Computed values

formula & space group & system & method & remark & result \\
\hline
Nb$_{2}$Rh & I4/mcm & - & r2SCAN & - & average DOS within approximately ±0.2 eV of the Fermi level 0.778 states/eV per atom \\
(10-11) Ga$_{2}$Al$_{3}$ surface & R-3m & 7.5-Å-thick slab & PBEsol & doubtful & average DOS within approximately ±0.2 eV of the Fermi level 0.358 states/eV per atom \\
(100) ZrTiCu surface & P4/nmm & 7.6-Å-thick slab & TM & - & average DOS within approximately ±0.2 eV of the Fermi level 1.169 states/eV per atom \\
(010) ZrPd$_{2}$Si$_{2}$ surface & Cmc2$_{1}$ & 22.4-Å-thick slab & HSE12s & - & average DOS within approximately ±0.2 eV of the Fermi level 0.350 states/eV per atom \\
(11-20) TaWC$_{2}$ surface & P-6m2 & 5.9-Å-thick slab & PBEsol & - & average DOS within approximately ±0.2 eV of the Fermi level 0.659 states/eV per atom \\
(101) BaMn$_{2}$Bi$_{2}$ surface & I4/mmm & 12.9-Å-thick slab & HSE06 & not the ground state & average DOS within approximately ±0.2 eV of the Fermi level 0.216 states/eV per atom; electron spin polarization in an energy window around E$_{F}$ 17.49 %; largest single-site spin moment (m$_{max}$) 4.317 μ_B \\
Pd2Sn3 & P63/mmc & (0001) surface, 13.0 Å film & PBEsol & doubtful & average DOS within approximately ±0.2 eV of the Fermi level 0.463 states/eV per atom \\
HfPd$_{2}$Sn & - & thin (110)-oriented layer, approximately 9 Å thick, with Ti on the outermost Hf sites & PBEsol & - & average DOS within approximately ±0.2 eV of the Fermi level 0.785 states/eV per atom \\
(11-20) V$_{4}$SnC$_{2}$Se surface & P-6m2 & 7.7-Å-thick slab & SOGGA & - & average DOS within approximately ±0.2 eV of the Fermi level 0.830 states/eV per atom \\
(10-11) HfCu$_{2}$ surface & P6/mmm & 20.1-Å-thick slab & r2SCAN+SOC & - & average DOS within approximately ±0.2 eV of the Fermi level 0.564 states/eV per atom \\
Ir2In3 & - & (0001) film, about 11 Å thick, with Cd for the outermost In & HSE06 & - & average DOS within approximately ±0.2 eV of the Fermi level 0.318 states/eV per atom \\
(10-10) V$_{2}$W surface & P-3m1 & 7.3-Å-thick slab & HSEsol & - & average DOS within approximately ±0.2 eV of the Fermi level 0.781 states/eV per atom \\
LaAg$_{2}$Sn & P6$_{3}$/mmc & - & HSE06 & - & average DOS within approximately ±0.2 eV of the Fermi level 0.622 states/eV per atom \\
Co$_{2}$NiSi$_{3}$ & P-3m1 & - & AM05 & - & average DOS within approximately ±0.2 eV of the Fermi level 0.455 states/eV per atom \\
(110) Mg$_{4}$RhNi surface & P4/mmm & 11.0-Å-thick slab & HSE06 & - & average DOS within approximately ±0.2 eV of the Fermi level 0.341 states/eV per atom \\
La$_{3}$Pt$_{2}$NiSn$_{3}$ & - & thin (10-10)-oriented layer, slab thickness of about 13 Å, indexed in the ordered cell, La atoms nearest the surface replaced with Lu & HISS & - & average DOS within approximately ±0.2 eV of the Fermi level 0.390 states/eV per atom \\